DFT results

Ru [P63/mmc], indium impurity atom on the (0001) facet, non-reconstructed (01-19) vicinal with terraces of mean width 10.5 Å bounded alternately by A and B steps, In dopant on a top-layer Ru site where the lower terrace meets the close-packed A step (square-faceted riser), line density 1 per 8.1 Å of step by PBEsol (remark: converged only to about 0.04 eV) -> work function change relative to the clean surface -0.06 eV
As DB [one Al, one Ga, one In back-bonded] near the Al2O3/As-terminated In0.5Ga0.5As(001) interface, 1.0 Å into the In0.5Ga0.5As from interface 2, the lower As-terminated (001) face of In0.5Ga0.5As against Al2O3, total charge 0, reaction: As-H + HF → As-F + H2 by HISS (remark: one path at one site in one model; an end point may not be fully relaxed; more than one step, with one saddle converged; the path dips below its start; not checked against measurements) -> forward activation energy 1.06 eV
gallium nitride (GaN) [P63mc], Sn_Ga at the (10-10) IDB* inversion domain boundary, in the q = +1 charge state by r2SCAN (remark: not checked against measurements) -> E_seg at the site nearest the fault plane, negative for binding 0.075 eV, segregation energy at the lowest-energy site near the fault (negative = bound) -0.013 eV
gas-phase dissociation InH3(NHMe2)⁺ (in loosely held pieces) → InH2(NHMe2) + H⁺ by ωB97M-V//ωB97X-D3(BJ) (remark: not checked against measurements) -> dissociation energy at 0 K 9.15 eV